Computed values

Cl2/graphene (one molecule, free-standing sheet, one C6 ring missing, 6 rim C replaced by O) | r²SCAN+rVV10 | ΔE_ZPE from the free gas to the transition state for permeation: 0.030 eV
one HF molecule on free-standing monolayer h-BN with a ten-atom hole (two fused rings) whose 8 rim atoms each carry one H, the relaxed defect's two sides differ, and one is called the upper | r²SCAN+rVV10 | ΔE_ZPE from the free gas to the transition state for permeation: 0.033 eV